Computed values

reaction Al(dmap)Cl2* → Al(dmap)Cl* + Cl* on Al/Cu-terminated η2-CuAl(001) (axes b < c < a), dmap: 1-dimethylamino-2-propoxide; rev-vdW-DF2; TS Al···Cl distance (bond cleavage) 3.06 angstrom; magnitude of the TS imaginary frequency with the slab atoms held fixed 66 1/cm; total net Bader charge of the adsorbed species in the TS geometry -0.63 e; zero-point energy contribution to the forward activation barrier -0.01 eV
Al(Me-amd)Cl* → Al(Me-amd)* + Cl* on the Al/Ru-terminated RuAl(110) surface, Me-amd: N,N'-dimethylacetamidinate; rev-vdW-DF2; TS Al···Cl distance (bond cleavage) 2.64 angstrom; magnitude of the TS imaginary frequency with the slab atoms held fixed 86 1/cm; total net Bader charge of the adsorbed species in the TS geometry 0.59 e; zero-point energy contribution to the forward activation barrier -0.01 eV
*Al(C2H5)2Cl → *Al(C2H5)2 + *Cl on NiAl(100) (Al-terminated); rev-vdW-DF2; TS Al···Cl distance (bond cleavage) 3.10 angstrom; magnitude of the TS imaginary frequency with the slab atoms held fixed 88 1/cm; zero-point energy contribution to the forward activation barrier -0.01 eV
Al(CH3)2Cl* → Al(CH3)2* + Cl* on Al3Sc(111) (Al/Sc-terminated) with 2.5 nm⁻² of preadsorbed N,N'-dimethylacetamidinate, 2.03 nm² cell, Me-amd: N,N'-dimethylacetamidinate; rev-vdW-DF2; TS Al···Cl distance (bond cleavage) 2.92 angstrom; magnitude of the TS imaginary frequency with the slab atoms held fixed 54 1/cm; total net Bader charge of the adsorbed species in the TS geometry -0.42 e; zero-point energy contribution to the forward activation barrier 0.00 eV
*Al(CH3)3Cl → *Al(CH3)3 + *Cl on Ni2Al3(10-11) (Al-terminated); rev-vdW-DF2 (remark: the saddle has no imaginary mode on a rigid slab; an earlier saddle may be higher); TS Al···Cl distance (bond cleavage) 3.10 angstrom; total net Bader charge of the adsorbed species in the TS geometry -1.49 e; zero-point energy contribution to the forward activation barrier -0.01 eV